First-principles data

With PET-OMat-S (machine-learned potential), we obtain for the (11-20) surface of In2Ga2AlP5 (space group R3m) (6.0 Å film) a surface formation energy of 0.69 J m⁻².
With GGA-PBEsol, we obtain for the (100) surface of Fe3Co (space group Pmma) (4.0 Å film) a surface formation energy of 2.73 J m⁻².
With MACE-MPA-0 (machine-learned potential), we obtain for the (100) surface of YPtGa3 (space group I-4m2) (6.1 Å film) a surface formation energy of 1.09 J m⁻².
With SevenNet-0 (machine-learned potential), we obtain for the (11-20) surface of Si3CGe2 (space group P3m1) (7.3 Å film) a surface formation energy of 0.46 J m⁻².
Calculations on MoSiC2 (10-10) (space group P63mc, #186) (5.4 Å film) with PET-OMAD-S (machine-learned potential) yield a surface formation energy of 1.75 J m⁻².
Calculations on MgAl2 (1 0 0) (space group Cmcm, #63) (6.2 Å film) with EAM (force field) yield a surface formation energy of 0.77 J m⁻².
Calculations on Ni3Fe (1 0 0) (space group Pmmn, #59) (8.0 Å film) with SevenNet-l3i5 (machine-learned potential) yield a surface formation energy of 2.01 J m⁻².
With SCAN, we obtain for the (11-20) surface of ScAlN2 (space group R-3m) (7.6 Å film) (remark: doubtful: it includes the strain energy of another functional's geometry) a surface formation energy of 2.99 J m⁻².
With DFT-LDA, we obtain for GeSi2N4 (0 1 0) (space group P21/m, #11) (7.4 Å film) (remark: doubtful: it includes the strain energy of another functional's geometry) a surface formation energy of 2.82 J m⁻².
Calculations on the (10-10) surface of HfNbC2 (space group R-3m) (3.7 Å film) with r2SCAN meta-GGA (remark: doubtful: it includes the strain energy of another functional's geometry) yield a surface formation energy of 2.96 J m⁻².
Calculations on the (001) surface of Pd3B (space group Pnma) (12.1 Å film) with PET-MAD-S 1.6 (machine-learned potential) yield a surface formation energy of 1.48 J m⁻².
Calculations on the (010) surface of AuCuSn2 (space group Imm2) (10.5 Å film) with GGA-PBE yield a surface formation energy of 0.92 J m⁻².